When an O atom (bonded to 3 In and 1 Zn; 3.67 Å from the defect) at interstitial H (charge -1; as H on metal; nearest metals Zn at 1.7 Å, In at 1.8 Å, Zn at 2.9 Å, Ga at 3.2 Å and In at 3.4 Å) in amorphous phase of InGaZnO₄ (270 K/ps quench) is calculated with r2SCAN (remark: such values missed their lab check; a learned potential made the glass; usually not the lowest form at this charge; includes a lasting rearrangement of the glass), the C_Q(¹⁷O) is -1.82 MHz and the asymmetry parameter η of the electric field gradient tensor is 0.38.